According to LAK on r2SCAN geometries, a Ga atom (bonded to 4 O; to 5 O without the defect; 1.98 Å from the defect) at an O vacancy (charge +2; the missing O was bonded to 1 Ga and 2 Zn; nearest metals Ga at 2.0 Å, Zn at 2.1 Å, Zn at 2.7 Å, Ga at 3.1 Å and Ga at 3.1 Å) in a-InGaZnO4 (cooling rate 3 K/ps) (remark: such values missed their lab check; a learned potential made the glass; the structure isn't a minimum in HSE06; includes a lasting rearrangement of the glass) has a ⁷¹Ga quadrupole coupling C_Q (eQV_zz/h) of 29.0 MHz.
According to HSE06 on r2SCAN geometries, a Ga atom (bonded to 5 O; 3.45 Å from the defect) at an O vacancy holding two H (charge +2; as one H on metal and a hydroxyl; the missing O was bonded to 3 In; nearest metals In at 2.0 Å, In at 2.2 Å, In at 2.2 Å, Ga at 3.0 Å and Zn at 3.1 Å) in amorphous mixed oxide of indium, gallium and zinc in the atomic proportions 4:2:3 (remark: such values missed their lab check; a learned potential made the glass) has a ⁷¹Ga quadrupole coupling C_Q (eQV_zz/h) of -9.0 MHz.